With DFT (PBEsol), we obtain for Beᵢ migration in monoclinic HfO₂ (path: the lowest for long-range travel along one line, charge +2) (remark: not checked against measurements) a diffusion barrier of 0.62 eV.

With harmonic transition-state theory on RPBE//rev-vdW-DF2, we obtain for scission of surface-bound Al(CH₃)₂F into surface-bound Al(CH₃)F and CH₃ on W(110) (remark: no saddle, as the path falls straight to the products) a log10 k_b (s⁻¹ per site, unit coverages) at 300 °C of 7.1 and a log10 γ at 300 °C, γ = reaction probability per gas-surface collision of 0.0.

With r2SCAN-D4/SMD//B3LYP-D4, we obtain for the aqueous cleavage of the Sb-O bond of Sb(OH)2-OSb(OH)2 (a cluster model of the native oxide of a III-V compound of Sb) by water (3 further explicit waters, in pure water, associative path) (remark: this method missed its lab check) a Gibbs free energy of activation ΔG‡ at 25 °C for the greatest climb from the reactants or any previously reached minimum of 51.2 kJ mol⁻¹ and a log10(k_Eyring/s⁻¹) per bond at 25 °C in pure water of 3.8.

Calculations on the B(Ti) defect in tausonite (O₃SrTi) (with the pure elements as reservoirs) with rev-vdW-DF2 with HSE06 band edges (remark: not checked against measurements) yield a midgap formation energy of 4.72 eV and a defect charge state q (E_F at midgap) of -1 e.

With RPBE ΔSCF on r2SCAN+rVV10 geometries, we obtain for an As atom (bonded to 3 H, and to Ru of the surface) of intact adsorbed AsH3 on clean Ru(0001) (coverage 0.99 per nm²) (remark: not checked against measurements; at best metastable, as a reacted form is lower) an As 3d5/2 binding energy shift relative to As bonded to 3 H in gas-phase AsH₃, with the work function of the adsorbate-free surface added of -1.62 eV.

Calculations on the reaction Ge2H6(g) → Ge2H5* + H* (dissociative adsorption; Ge2H5 goes to the Ge atom and H to the Si atom) at neighbouring atoms of two dimers in one row (bare Si and bare Ge) on clean Si(001)-2×1 (2.36 nm² cell) with RPBE//r2SCAN+rVV10 (remark: r2SCAN+rVV10 missed its lab check on barriers) yield an activation barrier from the adsorbed state of 0.27 eV, a transition-state energy relative to the separated reactants of 0.35 eV, a reverse activation barrier E_a(rev) of 1.58 eV and a ΔE‡_overall, largest rise from any state to a subsequent one of 0.35 eV.

Calculations on manganese at a Σ19 [1-10](116) symmetrical tilt grain boundary in body-centered cubic molybdenum (substituting for Mo, 3.27 solute atoms per nm²) with r2SCAN + Landauer transport (remark: this method missed its lab check on pure metals' clean boundaries; what a magnetic solute adds depends strongly on the functional; the functionals differ on the solute's moment; may not be converged; the boundary changed form in its last relaxation) yield a solute-induced increase in specific grain boundary resistance of -0.1 fΩ m², a specific resistance of 0.751 fΩ m², a R̄ of 48.2 % and a G/A (Landauer) of 0.6422 ×10¹⁵ S/m².

Calculations on the etch step (*Si)SiI3 + HCl(g) → *SiH + SiI3Cl(g) (HCl breaking the last Si-Si back bond) on slab of Si(111) whose top-layer atoms are each capped with one H (1.15 nm² cell) with r2SCAN+rVV10 yield a Si-Cl distance at the transition state (a bond that the reaction forms) of 2.67 Å, a Si-H distance at the transition state (a bond that the reaction forms) of 1.85 Å, a scissile Cl–H bond length in the transition structure of 1.76 angstrom, a scissile Si–Si bond length in the transition-state geometry of 2.90 angstrom and a lower bound on the imaginary frequency of the transition state of 873 cm^-1.

With B3LYP-D4/C-PCM, we obtain for the aqueous cleavage of the Ge-Te bond of GeH2(OH)-TeGeH3 (a cluster model of GeTe) by acid hydrolysis with H3O⁺ (3 further explicit waters, etchant at 1 mol/L, direct path with no adduct) (remark: this method missed its lab check; probably too high, as the hydronium must stay beside the bond) a G(top) − G(bottom) at 25 °C for the two points that set the ωB97M-V barrier of 84.6 kJ mol⁻¹.

With transition-state theory on r2SCAN+rVV10, we obtain for one Ar atom in amorphous AlN (at one cell's bottleneck, centred 1.41 Å from the nearest atom of the undisturbed glass, closest contact Ar to Al 2.11 Å) (remark: not checked against measurements; a learned potential made the glass; bonds of the glass change; one of the path's saddles is unconfirmed, so the barrier may be too low; a lower path may be missing; uncertain by an order of magnitude or more; a real film may be far more permeable) a log_10 of the 25 °C dilute-gas permeability through that cell, expressed in mol s⁻¹ m⁻¹ Pa⁻¹ of -126.5, a log_10 of the 200 °C dilute-gas permeability through that cell, expressed in mol s⁻¹ m⁻¹ Pa⁻¹ of -85.1 and a log_10 of the 400 °C dilute-gas permeability through that cell, expressed in mol s⁻¹ m⁻¹ Pa⁻¹ of -64.1.

With HSE06 on r2SCAN geometries, we obtain for a hydroxyl's H at interstitial H (charge +1) in a-InGaZnO₄ cooled at a rate of 270 × 10¹² K/s (remark: such values missed their lab check, which had only other elements; a learned potential made the glass; some sites include a lasting rearrangement of the glass) a size of the quadrupole coupling C_Q of ²H (mean over the 6 sites where its O is bonded to 1 In, 1 Ga and 1 Zn) of 0.236 MHz and an average absolute value of C_Q(²H) across the 5 O–H sites whose O has 1 In and 2 Zn bonded neighbors of 0.245 MHz.

Calculations on the aqueous half-reaction [MnO4]⁻ + H⁺ + e⁻ ⇌ [MnO3(OH)]⁻ with r2SCAN-D4/SMD//B3LYP-D4 with no outer waters (remark: the same calculation in ωB97M-V/SMD missed its lab check; the method's mean absolute error on like measurements is 0.26 V) yield a standard reduction potential E° versus the standard hydrogen electrode of 0.79 V.

Calculations on the reaction TiCp2* + H* → Ti(Cp)* + CpH* on N/Ti-terminated TiN(100) with optB88-vdW//rev-vdW-DF2 (remark: this method puts whole depositions too far uphill) yield a reaction energy for separately adsorbed reactants and products of 0.62 eV.

With B2GP-PLYP-D3(BJ)//ωB97X-D3(BJ), we obtain for the Si(OSiH₃) + H channel of gas-phase SiH(OSiH₃) dissociation (remark: not checked against measurements) a bond cleavage energy at 0 K of 3.04 eV.

Calculations on the model's only Ga atom bonded to three N and one H in the GaN in a stack of GaN(0001) with an overlayer of HfO₂ with PBEsol on HSE06 geometries (remark: atoms' shifts narrowly missed their lab check; one small model of the interface) yield an initial-state Ga 2p binding-energy shift (relative to the mean line inside the GaN) of -0.18 eV.

Calculations on monoclinic (P21/c) Hf0.5Zr0.5O2 with La on 12.5% of the cation sites and F on 6.25% of the anion sites (stress-free, one quasi-random Hf14Zr14La4O60F4 cell) with DFT (LDA) (remark: not checked against measurements) yield a ΔE relative to the polar Pca2_1 phase of -16.5 meV per formula unit.

With optB88-vdW//rev-vdW-DF2, we obtain for the reaction TiCpCl3* → Ti(cyclo[CCHCHCHCH])Cl3* + H* on Si-terminated C54-TiSi2(111) precovered with 7.3 CH3 per nm² (1.36 nm² cell) (remark: the same calculation in rev-vdW-DF2 missed its lab check on clean surfaces' barriers; the surface itself rearranges; counts from the reactant's rearranged layer; the top may be too high, as its layer is in a higher form than the reactant's; may include a further rebuilding of the surface) an apparent activation energy relative to the gas-phase reactant of 1.57 eV and a transition-state destabilisation relative to the clean surface, both energies referenced to the gas (positive = less stable) of 1.24 eV.

With transition-state theory on rev-vdW-DF2//r2SCAN+rVV10, we obtain for the reaction O-H* + MoO2Cl2 → O-MoO2Cl* + HCl at a full inhibitor layer of (dimethylamino)trimethylsilane (bound by SiMe3(NMe2) + H* → SiC3H9* + C2H7N; 2.7 per nm²) on a-Al₂O₃ with a surface OH coverage of 7.2 per nm² (1.11 nm² cell, gas at 10 Pa) (remark: not checked against measurements; one patch of a glass that a learned potential made; the slab has a lower form; with estimated vibrations) a log10 of the net turnover frequency in s⁻¹ at 250 °C, neglecting competing reactions of -3.9, a log10 of the net turnover frequency in s⁻¹ at 400 °C, neglecting competing reactions of -3.2 and a log10 of the net turnover frequency in s⁻¹ at 550 °C, neglecting competing reactions of -2.7.

With ωB97X-D3(BJ), we obtain for the gas-phase abstraction MoO2Br2 + CH3 → MoO2Br + CH3Br a doublet TS entropy relative to isolated reactants (T = 298 K, p = 1 bar) of -127.9 J/(mol K) and a ZPE contribution to ΔH‡ relative to the separated reactants on the doublet surface of 9.7 kJ mol⁻¹.

Calculations on a single gas-phase pair of neutral As and W atoms (lowest electronic state found, classical scattering by the repulsive part of the potential, by centre-of-mass energy) with scalar-relativistic PBE0 (remark: not checked against measurements) yield a diffusion cross-section Q⁽¹⁾ at E = 100 eV of 4.71 Å², a diffusion cross-section Q⁽¹⁾ at E = 300 eV of 3.01 Å², a diffusion cross-section Q⁽¹⁾ at E = 1000 eV of 1.69 Å² and a diffusion cross-section Q⁽¹⁾ at E = 3000 eV of 0.953 Å².

With DFT (r2SCAN), we obtain for the Fᵢ defect in CoSi [P2₁3] (most stable site, F next to 2 Si and 2 Co) a F vibrational energy ħω (lowest of three modes, frozen host lattice) of 32 meV, a second-lowest of the three local vibrational mode energies of F (host atoms fixed) of 53 meV and a highest F vibrational frequency ħω in the rigid-lattice approximation of 64 meV.

Calculations on polar Pca2₁ HfO₂ containing Mg on 3.12% of cation sites together with compensating O-site vacancies on 1.56% of O sites ((111) film at +3% biaxial strain, one quasi-random Hf31MgO63 cell) with r2SCAN+rVV10 (remark: not checked against measurements) yield a unit-cell dimension a of 5.298 angstrom, a lattice parameter b of 5.082 angstrom and a cell length c of 5.097 angstrom.

With PBE0-D3(BJ)/SMD//B3LYP-D4 with no outer waters, we obtain for the aqueous conversion of [Ca(C2H6O7P2)(H2O)5] (capped trigonal prismatic, singlet, ligand bound by 2 phosphoryl O, protonated at alcohol O and phosphoryl O ×2) to [Ca(C2H6O7P2)(H2O)6] (dodecahedral, singlet, ligand bound by 2 phosphoryl O, protonated at alcohol O and phosphoryl O ×2) (balanced by liquid water; ligand, in any protonation state: 1-hydroxyethane-1,1-diphosphonate) (remark: not checked against measurements) a ΔG⦵ at 25 °C of 7.0 kJ mol⁻¹.

With r2SCAN+rVV10, we obtain for the reaction O-H* + SiCl4 → O-SiCl3* + HCl (first ligand exchange) on OH-terminated amorphous SiO₂ (4.1 OH/nm²) (1.45 nm² cell) (remark: one patch of a glass that a learned potential made) a Bader charge of the reacting Si atom at the transition state of 3.02 e and a Bader charge of the reacting Cl atom at the transition state of -0.75 e.

Calculations on an inhibitor layer of butanethiol (bound by BuSH + NH2* → C4H9S* + NH3) on amorphous Si₂N₂O (1.7 NH₂/nm², 3.4 OH/nm², 3.4 NH/nm²) (1.18 nm² cell) with optB88-vdW//r2SCAN+rVV10 (remark: r2SCAN+rVV10 missed its lab check on layers' densities and losses; one patch of a glass that a learned potential made; the slab has a lower form; this layer may not form) yield a ΔE per molecule added, θ = 0 → 0.8 nm⁻² of -0.48 eV.

Calculations on the (V(Ga)–B(Ga)) defect complex in wurtzite GaN [P6₃mc] (charge -3, C1 symmetry) with DFT (r2SCAN) (remark: the defect has a further local mode, which wasn't calculated; further local modes may be missing) yield a shortest B–N bond length at the defect of 1.510 angstrom and a net spin magnetic moment of 0 μB.

With scalar-relativistic ωB97M-V, we obtain for an isolated pair of neutral Ca and Ta atoms (lowest electronic state found, head-on collision, by centre-of-mass energy) (remark: not checked against measurements; lacks spin-orbit coupling, which matters here) a closest-approach distance at 1 eV of 2.261 angstrom, a closest-approach distance at 3 eV of 1.956 angstrom, a closest-approach distance at 10 eV of 1.637 angstrom, a closest-approach distance at 30 eV of 1.371 angstrom and a closest-approach distance at 100 eV of 1.081 angstrom.

Calculations on the gas-phase dissociative ionization e⁻ + n-C6H14 → nBu⁺ (rearranged) + C2H5 + 2 e⁻ (parent molecule: hexane) with CCSD(T)//ωB97X-D3(BJ) yield a reaction threshold energy from thermochemistry at 0 K of 10.87 eV.

Calculations on the gas-phase ion-pair formation e⁻ + MoO2Cl(OEt) → MoO2(OEt)⁺ + Cl⁻ + e⁻ with PBE0-D3(BJ)//ωB97X-D3(BJ) (remark: not checked against measurements) yield a reaction threshold energy from thermochemistry at 0 K of 9.26 eV.

Calculations on a single gas-phase pair of neutral P and Tl atoms (lowest electronic state found, relative to the separate atoms) with scalar-relativistic LDA (remark: not checked against measurements; lacks spin-orbit coupling, which matters here) yield a two-body interaction energy at 1 Å separation of 136.7 eV, a two-body interaction energy at 1.1 Å separation of 86.58 eV, a two-body interaction energy at 1.2 Å separation of 55.43 eV, a two-body interaction energy at 1.3 Å separation of 35.46 eV, a two-body interaction energy at 1.4 Å separation of 22.33 eV and a two-body interaction energy at 1.5 Å separation of 13.60 eV.

Calculations on Ta on Al's site at the 1/2⟨110⟩ 60° dislocation in Al [Fm-3m] (Burgers vector 1/2⟨110⟩, line along ⟨110⟩, glide plane (111), one defect per 8.5 Å of line) with DFT (PBEsol) yield a shortest interatomic distance to Ta at the core of 2.71 angstrom, a Löwdin charge on Ta at the dislocation core of 0.02 e, a distance of the lowest-energy site from the dislocation core centre of 1.0 angstrom and a percentage excess in Voronoi volume at its preferred site in the pristine core of -1.8 %.

Calculations on the gas-phase dissociation Ti(SMe)4 → Ti(SMe)3 + SMe with r2SCAN-D4//ωB97X-D3(BJ) (remark: not checked against measurements) yield a bond cleavage energy at 0 K of 3.14 eV.